According to a collision-limit estimate on ωB97M-V//PBE0-D3(BJ), the gas-phase reaction Li(OMe) → Li + OMe (remark: not checked against measurements) has a log10 of an upper bound on the high-pressure rate constant in s⁻¹ (200 °C) of -24.6, a log10 of an upper bound on the high-pressure rate constant in s⁻¹ (300 °C) of -17.5 and a log10 of an upper bound on the high-pressure rate constant in s⁻¹ (400 °C) of -12.4.
At the a collision-limit estimate on ωB97M-V//PBE0-D3(BJ) level, the gas-phase reaction AlMe3(NH3) → AlMe3 + NH3 (remark: not checked against measurements) shows a log10 of an upper bound on the high-pressure rate constant in s⁻¹ (200 °C) of 7.0, a log10 of an upper bound on the high-pressure rate constant in s⁻¹ (300 °C) of 8.8 and a log10 of an upper bound on the high-pressure rate constant in s⁻¹ (400 °C) of 10.0.
According to a collision-limit estimate on CCSD(T)//PBE0-D3(BJ), the gas-phase reaction TaEt5 → TaEt4 + Et (remark: not checked against measurements) has a log10 of an upper bound on the high-pressure rate constant in s⁻¹ (200 °C) of -3.8, a log10 of an upper bound on the high-pressure rate constant in s⁻¹ (300 °C) of 0.5 and a log10 of an upper bound on the high-pressure rate constant in s⁻¹ (400 °C) of 3.5.
According to a collision-limit estimate on PBE0-D3(BJ), the gas-phase reaction ReCl5 → ReCl4 + Cl (remark: not checked against measurements; a ground state's spin is unsure) has a log10 of an upper bound on the high-pressure rate constant in s⁻¹ (200 °C) of -11.7, a log10 of an upper bound on the high-pressure rate constant in s⁻¹ (300 °C) of -6.7 and a log10 of an upper bound on the high-pressure rate constant in s⁻¹ (400 °C) of -3.2.
At the a collision-limit estimate on ωB97M-V//PBE0-D3(BJ) level, the gas-phase reaction InHMe2 → InHMe + Me (remark: not checked against measurements) shows a log10 of an upper bound on the high-pressure rate constant in s⁻¹ (200 °C) of -12.0, a log10 of an upper bound on the high-pressure rate constant in s⁻¹ (300 °C) of -6.7 and a log10 of an upper bound on the high-pressure rate constant in s⁻¹ (400 °C) of -3.1.
According to a collision-limit estimate on CCSD(T)//PBE0-D3(BJ), the gas-phase reaction YPhCl2 → YCl2 + Ph (remark: not checked against measurements) has a log10 of an upper bound on the high-pressure rate constant in s⁻¹ (200 °C) of -18.9, a log10 of an upper bound on the high-pressure rate constant in s⁻¹ (300 °C) of -12.4 and a log10 of an upper bound on the high-pressure rate constant in s⁻¹ (400 °C) of -7.7.
According to a collision-limit estimate on PBE0-D3(BJ), the gas-phase reaction Hf(SiH3)(OMe)3 → Hf(OMe)3 + SiH3 (remark: not checked against measurements) has a log10 of an upper bound on the high-pressure rate constant in s⁻¹ (200 °C) of -10.5, a log10 of an upper bound on the high-pressure rate constant in s⁻¹ (300 °C) of -5.2 and a log10 of an upper bound on the high-pressure rate constant in s⁻¹ (400 °C) of -1.6.
At the a collision-limit estimate on ωB97M-V//PBE0-D3(BJ) level, the gas-phase reaction WCl(NMe2)5 → WCl(NMe2)4 + NMe2 (remark: not checked against measurements) shows a log10 of an upper bound on the high-pressure rate constant in s⁻¹ (200 °C) of 2.7, a log10 of an upper bound on the high-pressure rate constant in s⁻¹ (300 °C) of 5.9 and a log10 of an upper bound on the high-pressure rate constant in s⁻¹ (400 °C) of 8.1.
According to a collision-limit estimate on CCSD(T)//PBE0-D3(BJ), the gas-phase reaction GaCpCl2 → GaCl2 + Cp (remark: not checked against measurements) has a log10 of an upper bound on the high-pressure rate constant in s⁻¹ (200 °C) of -9.7, a log10 of an upper bound on the high-pressure rate constant in s⁻¹ (300 °C) of -4.6 and a log10 of an upper bound on the high-pressure rate constant in s⁻¹ (400 °C) of -1.0.
At the a collision-limit estimate on r²SCAN-D4//PBE0-D3(BJ) level, the gas-phase reaction Rh(EtCp)(cod) → Rh(EtCp) + cod (cod: 1,5-cyclooctadiene) (remark: not checked against measurements) shows a log10 of an upper bound on the high-pressure rate constant in s⁻¹ (200 °C) of -20.6, a log10 of an upper bound on the high-pressure rate constant in s⁻¹ (300 °C) of -13.2 and a log10 of an upper bound on the high-pressure rate constant in s⁻¹ (400 °C) of -8.0.
According to a collision-limit estimate on ωB97M(2)//PBE0-D3(BJ), the gas-phase reaction SiH3Br → SiH2Br + H (remark: not checked against measurements) has a log10 of an upper bound on the high-pressure rate constant in s⁻¹ (200 °C) of -25.0, a log10 of an upper bound on the high-pressure rate constant in s⁻¹ (300 °C) of -17.6 and a log10 of an upper bound on the high-pressure rate constant in s⁻¹ (400 °C) of -12.4.
According to a collision-limit estimate on r²SCAN-D4//PBE0-D3(BJ), the gas-phase reaction InH3(OH2) → InH3 + H2O (remark: not checked against measurements) has a log10 of an upper bound on the high-pressure rate constant in s⁻¹ (200 °C) of 10.1, a log10 of an upper bound on the high-pressure rate constant in s⁻¹ (300 °C) of 11.0 and a log10 of an upper bound on the high-pressure rate constant in s⁻¹ (400 °C) of 11.6.